[r²SCAN with half a core hole] a-InGaZnO (In:Ga:Zn = 1:4:1), O atom (neighbours Ga at 1.83 Å (which has 4 O), Ga at 1.92 Å (5 O), Ga at 1.94 Å (5 O)), quenched structure 3, no defects, broadening of 1 eV, energy axis shifted so the ZnO peak matches experiment (remark: such values missed their lab check; a learned potential made the glass): photon energy at which the O K-edge absorption cross section first reaches 0.25 Mb = 532.78 eV, intensity-weighted mean energy of the O K-edge absorption (528–548 eV) = 539.70 eV, location of the 1st of 4 maxima in the O K-edge absorption cross-section = 534.7 eV, energy of the 2nd of 4 maxima in the oxygen K-edge X-ray absorption spectrum = 538.1 eV, energy of the 3rd of 4 absorption maxima at the oxygen K edge = 542.5 eV, energy position of peak 4 of 4 in the O K-edge X-ray absorption near-edge structure = 546.3 eV
[LAK with a full core hole on r²SCAN geometries] a-InGaZnO (In:Ga:Zn = 2:2:1), O atom (neighbours Ga at 1.95 Å (which has 5 O), Zn at 2.09 Å (5 O), In at 2.11 Å (5 O), In at 2.15 Å (6 O)), quenched structure 6, no defects, broadening of 1 eV, energy axis shifted so the ZnO peak matches experiment (remark: such values missed their lab check; a learned potential made the glass): photon energy at which the O K-edge absorption cross section first reaches 0.25 Mb = 532.29 eV, intensity-weighted mean energy of the O K-edge absorption (528–548 eV) = 538.61 eV, location of the 1st of 2 maxima in the O K-edge absorption cross-section = 535.5 eV, energy of the 2nd of 2 maxima in the oxygen K-edge X-ray absorption spectrum = 539.7 eV
[r²SCAN with a full core hole] a-GaZnO (Ga:Zn = 5:1), O atom (neighbours Ga at 1.82 Å (which has 4 O), Ga at 1.83 Å (4 O), Zn at 2.11 Å (5 O); 2.65 Å from the defect) at an O vacancy (charge +2; the missing O was bonded to 3 Ga; nearest metals Ga at 2.3 Å, Ga at 2.3 Å, Ga at 2.6 Å, Ga at 2.8 Å and Ga at 3.5 Å), broadened by 1 eV, energy scale aligned to the experimental peak of ZnO (remark: such values missed their lab check; a learned potential made the glass): photon energy at which the O K-edge absorption cross section first reaches 0.25 Mb = 532.22 eV, intensity-weighted mean energy of the O K-edge absorption (528–548 eV) = 538.64 eV, location of the 1st of 2 maxima in the O K-edge absorption cross-section = 534.0 eV, energy of the 2nd of 2 maxima in the oxygen K-edge X-ray absorption spectrum = 541.6 eV
[r²SCAN with half a core hole] a-InZnO (In:Zn = 1:1), O atom (neighbours Zn at 1.89 Å (which has 3 O), Zn at 1.99 Å (4 O), Zn at 2.10 Å (6 O), In at 2.19 Å (6 O); 2.65 Å from the defect) at an O vacancy (charge 0; the missing O was bonded to 1 In and 3 Zn; nearest metals In at 1.9 Å, Zn at 2.0 Å, Zn at 2.3 Å, Zn at 2.4 Å and In at 2.9 Å), broadened by 1 eV, energy scale aligned to the experimental peak of ZnO (remark: such values missed their lab check; a learned potential made the glass; it may ionize in a larger cell): photon energy at which the O K-edge absorption cross section first reaches 0.25 Mb = 531.43 eV, intensity-weighted mean energy of the O K-edge absorption (528–548 eV) = 538.79 eV, location of the 1st of 3 maxima in the O K-edge absorption cross-section = 535.2 eV, energy of the 2nd of 3 maxima in the oxygen K-edge X-ray absorption spectrum = 538.1 eV, energy of the 3rd of 3 absorption maxima at the oxygen K edge = 541.7 eV
[LAK with a full core hole on r²SCAN geometries] low-density a-InGaZnO4 model with ρ = 4.75 g·cm⁻³, O atom (neighbours Ga at 1.85 Å (which has 4 O), Zn at 1.94 Å (4 O), Zn at 2.00 Å (4 O)), no defects, quench no. 5, restructured to lower energy, spectral broadening 1 eV, energy calibration based on the experimental peak position of ZnO (remark: such values missed their lab check; a learned potential made the glass): photon energy at which the O K-edge absorption cross section first reaches 0.25 Mb = 531.47 eV, intensity-weighted mean energy of the O K-edge absorption (528–548 eV) = 538.44 eV, location of the 1st of 3 maxima in the O K-edge absorption cross-section = 533.1 eV, energy of the 2nd of 3 maxima in the oxygen K-edge X-ray absorption spectrum = 536.1 eV, energy of the 3rd of 3 absorption maxima at the oxygen K edge = 545.5 eV
[r²SCAN with half a core hole] a-InGaZnO (In:Ga:Zn = 2:3:1), O atom (neighbours Ga at 1.86 Å (which has 4 O), Ga at 1.90 Å (4 O), Ga at 2.09 Å (5 O)), quenched structure 7, no defects, broadening of 1 eV, energy axis shifted so the ZnO peak matches experiment (remark: such values missed their lab check; a learned potential made the glass): photon energy at which the O K-edge absorption cross section first reaches 0.25 Mb = 532.93 eV, intensity-weighted mean energy of the O K-edge absorption (528–548 eV) = 538.79 eV, location of the 1st of 3 maxima in the O K-edge absorption cross-section = 535.3 eV, energy of the 2nd of 3 maxima in the oxygen K-edge X-ray absorption spectrum = 537.3 eV, energy of the 3rd of 3 absorption maxima at the oxygen K edge = 541.1 eV
[r²SCAN with half a core hole] amorphous In-Ga oxide (In:Ga = 1:5), O atom (neighbours Ga at 1.93 Å (which has 4 O), Ga at 2.17 Å (6 O), In at 2.21 Å (6 O), In at 2.22 Å (5 O)), defect-free, quenched sample 2, 1 eV broadening, energy scale calibrated to ZnO's measured peak (remark: such values missed their lab check; a learned potential made the glass): photon energy at which the O K-edge absorption cross section first reaches 0.25 Mb = 532.08 eV, intensity-weighted mean energy of the O K-edge absorption (528–548 eV) = 538.53 eV, location of the 1st of 3 maxima in the O K-edge absorption cross-section = 533.8 eV, energy of the 2nd of 3 maxima in the oxygen K-edge X-ray absorption spectrum = 535.3 eV, energy of the 3rd of 3 absorption maxima at the oxygen K edge = 539.2 eV
[LAK with a full core hole on r²SCAN geometries] amorphous In-Ga-Zn oxide (In:Ga:Zn = 2:1:1), O atom (neighbours In at 2.04 Å (which has 4 O), In at 2.16 Å (5 O), In at 2.17 Å (6 O)), defect-free, quenched sample 7, 1 eV broadening, energy scale calibrated to ZnO's measured peak (remark: such values missed their lab check; a learned potential made the glass): photon energy at which the O K-edge absorption cross section first reaches 0.25 Mb = 530.80 eV, intensity-weighted mean energy of the O K-edge absorption (528–548 eV) = 538.09 eV, location of the 1st of 4 maxima in the O K-edge absorption cross-section = 533.7 eV, energy of the 2nd of 4 maxima in the oxygen K-edge X-ray absorption spectrum = 536.5 eV, energy of the 3rd of 4 absorption maxima at the oxygen K edge = 539.7 eV, energy position of peak 4 of 4 in the O K-edge X-ray absorption near-edge structure = 544.7 eV
[r²SCAN with a full core hole] a-InGaZnO (In:Ga:Zn = 2:1:3), O atom (neighbours Zn at 1.93 Å (which has 4 O), Zn at 1.96 Å (4 O), Zn at 2.00 Å (4 O), In at 2.29 Å (5 O); 2.48 Å from the defect) at an O vacancy (charge +2; the missing O was bonded to 1 In, 1 Ga and 2 Zn; nearest metals Zn at 2.1 Å, Zn at 2.1 Å, In at 2.4 Å, Ga at 2.6 Å and In at 3.0 Å), broadened by 1 eV, energy scale aligned to the experimental peak of ZnO (remark: such values missed their lab check; a learned potential made the glass): photon energy at which the O K-edge absorption cross section first reaches 0.25 Mb = 531.91 eV, intensity-weighted mean energy of the O K-edge absorption (528–548 eV) = 538.66 eV, location of the 1st of 2 maxima in the O K-edge absorption cross-section = 535.4 eV, energy of the 2nd of 2 maxima in the oxygen K-edge X-ray absorption spectrum = 540.6 eV
[r²SCAN with half a core hole] amorphous In-Zn oxide (In:Zn = 5:1), O atom (neighbours In at 2.09 Å (which has 6 O), In at 2.11 Å (6 O), In at 2.19 Å (5 O); 3.45 Å from the defect) at an O vacancy (charge 0; the missing O was bonded to 4 In; nearest metals In at 2.1 Å, In at 2.2 Å, In at 2.6 Å, In at 2.7 Å and Zn at 3.3 Å), 1 eV broadening, energy scale calibrated to ZnO's measured peak (remark: such values missed their lab check; a learned potential made the glass; the structure isn't a minimum in HSE06): photon energy at which the O K-edge absorption cross section first reaches 0.25 Mb = 530.14 eV, intensity-weighted mean energy of the O K-edge absorption (528–548 eV) = 538.22 eV, location of the 1st of 3 maxima in the O K-edge absorption cross-section = 532.8 eV, energy of the 2nd of 3 maxima in the oxygen K-edge X-ray absorption spectrum = 535.8 eV, energy of the 3rd of 3 absorption maxima at the oxygen K edge = 539.2 eV
[r²SCAN with half a core hole] a-GaZnO (Ga:Zn = 2:1), O atom (neighbours Ga at 1.85 Å (which has 4 O), Ga at 1.88 Å (4 O), Zn at 1.97 Å (4 O)), no defects, quench no. 8, restructured to lower energy, spectral broadening 1 eV, energy calibration based on the experimental peak position of ZnO (remark: such values missed their lab check; a learned potential made the glass): photon energy at which the O K-edge absorption cross section first reaches 0.25 Mb = 532.89 eV, intensity-weighted mean energy of the O K-edge absorption (528–548 eV) = 539.02 eV, location of the 1st of 2 maxima in the O K-edge absorption cross-section = 534.9 eV, energy of the 2nd of 2 maxima in the oxygen K-edge X-ray absorption spectrum = 544.7 eV
[r²SCAN with half a core hole] a-InGaZnO (In:Ga:Zn = 3:1:1), O atom (neighbours Ga at 1.89 Å (which has 5 O), Zn at 2.00 Å (4 O), In at 2.09 Å (6 O)), quenched structure 6, no defects, broadening of 1 eV, energy axis shifted so the ZnO peak matches experiment (remark: such values missed their lab check; a learned potential made the glass): photon energy at which the O K-edge absorption cross section first reaches 0.25 Mb = 531.55 eV, intensity-weighted mean energy of the O K-edge absorption (528–548 eV) = 538.60 eV, location of the 1st of 3 maxima in the O K-edge absorption cross-section = 533.9 eV, energy of the 2nd of 3 maxima in the oxygen K-edge X-ray absorption spectrum = 538.5 eV, energy of the 3rd of 3 absorption maxima at the oxygen K edge = 543.4 eV
[r²SCAN with a full core hole] a-GaZnO (Ga:Zn = 1:1), O atom (neighbours Ga at 1.82 Å (which has 4 O), Zn at 1.89 Å (3 O), Ga at 1.89 Å (4 O); 2.89 Å from the defect) at an O vacancy (charge +2; the missing O was bonded to 2 Ga and 2 Zn; nearest metals Ga at 1.9 Å, Zn at 2.2 Å, Zn at 2.3 Å, Ga at 3.3 Å and Zn at 3.6 Å), broadened by 1 eV, energy scale aligned to the experimental peak of ZnO (remark: such values missed their lab check; a learned potential made the glass; includes a lasting rearrangement of the glass): photon energy at which the O K-edge absorption cross section first reaches 0.25 Mb = 532.41 eV, intensity-weighted mean energy of the O K-edge absorption (528–548 eV) = 538.82 eV, location of the 1st of 3 maxima in the O K-edge absorption cross-section = 533.5 eV, energy of the 2nd of 3 maxima in the oxygen K-edge X-ray absorption spectrum = 535.3 eV, energy of the 3rd of 3 absorption maxima at the oxygen K edge = 537.0 eV
[r²SCAN with half a core hole] a-GaZnO (Ga:Zn = 1:2), mean spectrum of 8 random O atoms, quenched structure 6, no defects, broadening of 1 eV, energy axis shifted so the ZnO peak matches experiment (remark: such values missed their lab check; a learned potential made the glass): photon energy at which the O K-edge absorption cross section first reaches 0.25 Mb = 532.37 eV, intensity-weighted mean energy of the O K-edge absorption (528–548 eV) = 538.96 eV, O K-edge XAS peak position (only peak) = 536.9 eV
[r²SCAN with half a core hole] a-InGaZnO (In:Ga:Zn = 1:3:2), mean spectrum of 8 random O atoms, quenched structure 7, no defects, broadening of 1 eV, energy axis shifted so the ZnO peak matches experiment (remark: such values missed their lab check; a learned potential made the glass): photon energy at which the O K-edge absorption cross section first reaches 0.25 Mb = 532.57 eV, intensity-weighted mean energy of the O K-edge absorption (528–548 eV) = 539.18 eV, location of the 1st of 2 maxima in the O K-edge absorption cross-section = 535.2 eV, energy of the 2nd of 2 maxima in the oxygen K-edge X-ray absorption spectrum = 538.0 eV
[r²SCAN with half a core hole] a-InGaO (In:Ga = 1:1), O atom (of a hydroxyl; neighbours Ga at 1.90 Å (which has 5 O), In at 2.08 Å (5 O); H at 0.966 Å; 0.97 Å from the defect) at interstitial H (charge +1; as a hydroxyl; nearest metals In at 2.5 Å, Ga at 2.5 Å, Ga at 2.7 Å, Ga at 3.1 Å and Ga at 3.1 Å), broadened by 1 eV, energy scale aligned to the experimental peak of ZnO (remark: such values missed their lab check; a learned potential made the glass; includes a lasting rearrangement of the glass): photon energy at which the O K-edge absorption cross section first reaches 0.25 Mb = 534.25 eV, intensity-weighted mean energy of the O K-edge absorption (528–548 eV) = 540.23 eV, location of the 1st of 3 maxima in the O K-edge absorption cross-section = 536.8 eV, energy of the 2nd of 3 maxima in the oxygen K-edge X-ray absorption spectrum = 538.4 eV, energy of the 3rd of 3 absorption maxima at the oxygen K edge = 547.3 eV
[r²SCAN with a full core hole] amorphous In-Zn oxide (In:Zn = 1:5), O atom (of a hydroxyl; neighbours Zn at 1.93 Å (which has 4 O), Zn at 1.97 Å (4 O); H at 0.982 Å; 0.98 Å from the defect) at interstitial H (charge +1; as a hydroxyl; nearest metals Zn at 2.4 Å, Zn at 2.6 Å, Zn at 2.6 Å, Zn at 2.8 Å and Zn at 2.9 Å), 1 eV broadening, energy scale calibrated to ZnO's measured peak (remark: such values missed their lab check; a learned potential made the glass; includes a lasting rearrangement of the glass): photon energy at which the O K-edge absorption cross section first reaches 0.25 Mb = 533.56 eV, intensity-weighted mean energy of the O K-edge absorption (528–548 eV) = 539.38 eV, O K-edge XAS peak position (only peak) = 537.5 eV
[LAK with a full core hole on r²SCAN geometries] a-InGaZnO (In:Ga:Zn = 4:1:1), O atom (neighbours Ga at 1.87 Å (which has 4 O), Ga at 1.98 Å (4 O), Zn at 2.05 Å (3 O), In at 2.18 Å (5 O); 2.54 Å from the defect) at an O vacancy (charge 0; the missing O was bonded to 2 In, 1 Ga and 1 Zn; nearest metals Zn at 1.7 Å, Ga at 1.7 Å, In at 2.4 Å, In at 2.4 Å and Ga at 3.3 Å), broadened by 1 eV, energy scale aligned to the experimental peak of ZnO (remark: such values missed their lab check; a learned potential made the glass): photon energy at which the O K-edge absorption cross section first reaches 0.25 Mb = 532.28 eV, intensity-weighted mean energy of the O K-edge absorption (528–548 eV) = 538.70 eV, location of the 1st of 3 maxima in the O K-edge absorption cross-section = 535.6 eV, energy of the 2nd of 3 maxima in the oxygen K-edge X-ray absorption spectrum = 539.3 eV, energy of the 3rd of 3 absorption maxima at the oxygen K edge = 544.1 eV